Computed values

tetragonal Cu₂InGaTe₄ (space group I-4), biaxially strained by +1.5% in the (110) plane by MACE-MPA-0 (machine-learned potential) → ΔE vs. the undeformed cell 3.552 meV/atom, mean in-plane stress σ∥ (positive = tensile) 1.257 GPa
monoclinic CdHgZn₂S₄ (space group Cm), [010] axis strained uniaxially by +0.75% by Stillinger-Weber (force field) → ΔE vs. the undeformed cell 0.373 meV/atom, uniaxial stress (+ tensile, − compressive) 0.734 GPa
CdInPSe (space group R3m), -4.5% uniaxial strain along [0001] by GGA-PBEsol → ΔE vs. the undeformed cell 14.12 meV/atom, uniaxial stress (+ tensile, − compressive) -3.604 GPa
Cu2ZnSnSe4 (space group I-42m), -2% biaxial strain in the (110) plane by GGA-PBEsol → ΔE vs. the undeformed cell 6.361 meV/atom, mean in-plane stress σ∥ (positive = tensile) -2.283 GPa
tetragonal Ga₃P₂As (space group I-4m2), biaxially strained by -3% in the (001) plane, cell otherwise fixed by PET-OMat-S (machine-learned potential) → ΔE vs. the undeformed cell 21.25 meV/atom, mean in-plane stress σ∥ (positive = tensile) -5.531 GPa
trigonal ScIn₂N₃ (space group P-3m1), biaxially strained by -0.75% in the (0001) plane by GGA-PBEsol → ΔE vs. the undeformed cell 1.987 meV/atom, mean in-plane stress σ∥ (positive = tensile) -3.278 GPa
SrIn2I4 (space group C2/m), -2.4% biaxial strain in the (010) plane, other dimensions held by r²SCAN+rVV10 → ΔE vs. the undeformed cell 4.778 meV/atom, mean in-plane stress σ∥ (positive = tensile) -0.833 GPa
tetragonal ordered Ge₀.₇₅Si₀.₂₅ (space group P-4m2), [001] axis strained uniaxially by +3% by PET-OMAD-S (machine-learned potential) → ΔE vs. the undeformed cell 4.877 meV/atom, uniaxial stress (+ tensile, − compressive) 2.488 GPa
tetragonal ordered MgS₀.₄Te₀.₆ (space group I-4m2), strained +3.6% in shear between [110] and [001] by PET-OMAD-S (machine-learned potential) → ΔE vs. the undeformed cell 1.974 meV/atom, shear stress τ 0.633 GPa
trigonal Al₃PSb₂ (space group P3m1), [0001] axis strained uniaxially by -1.6% by GGA-PBEsol → ΔE vs. the undeformed cell 2.271 meV/atom, uniaxial stress (+ tensile, − compressive) -1.699 GPa
rhombohedral KYS₂ (space group R-3m), biaxially strained by +1% in the (11-20) plane by r²SCAN → ΔE vs. the undeformed cell 1.566 meV/atom, mean in-plane stress σ∥ (positive = tensile) 0.958 GPa
Mg3SnS4 (space group P4/mmm), +1.8% shear strain between [100] and [001] by CHGNet 0.3.0 (machine-learned potential) → ΔE vs. the undeformed cell -0.005 meV/atom, shear stress τ 0.098 GPa
La7In (space group Fm-3m), +1.5% uniaxial strain along [110] by PET-MAD-S 1.6 (machine-learned potential) (remark: doubtful: this method may have relaxed the cell to another structure than the given one) → ΔE vs. the undeformed cell -2.932 meV/atom, uniaxial stress (+ tensile, − compressive) -0.698 GPa
calcite-type ZnCO₃, biaxially strained by -3% in the (11-20) plane by r²SCAN → ΔE vs. the undeformed cell 12.78 meV/atom, mean in-plane stress σ∥ (positive = tensile) -7.655 GPa
wurtzite GaP (space group P63mc), +3.6% biaxial strain in the (10-10) plane, other dimensions held by DFT-LDA → ΔE vs. the undeformed cell 33.42 meV/atom, mean in-plane stress σ∥ (positive = tensile) 6.832 GPa
orthorhombic Ti₂ZnGe₃ (space group Amm2), biaxially strained by +2% in the (100) plane, cell otherwise fixed by PET-OMAD-S (machine-learned potential) → ΔE vs. the undeformed cell 9.014 meV/atom, mean in-plane stress σ∥ (positive = tensile) 4.526 GPa